Simulation summary

tetragonal CrSbO4 (chromium antimonate) (I4_1md, #109) | r2SCAN+U | hole mass (in the ab plane): 2.7 m_e | hole mass (along c): 4.2 m_e